Simulation summary

Q: What does PET-OMat-S (machine-learned potential) give for Au6InSb in No. 25 (remark: doubtful: the cell and its end members may not have kept one structure)?
A: The mixing enthalpy with respect to Pmmn Au3In and Pmmn Au3Sb is 2.654 meV per atom.